## Bi3SbTe6 (R-3m), Pd_i, atomically ordered alloy
DD-RSH-CAM results
nearest-neighbour Pd–Te distance, charge state 0: 2.84 Å

## 2H-MoTe2 (P63/mmc), Pd on Mo's site
DFT-HSE06 results
remark: this charge state isn't settled
nearest-neighbour Pd–Te distance, charge state -2: 2.57 Å
magnitude of the Pd displacement from its lattice site for defect charge -2: 0.76 Å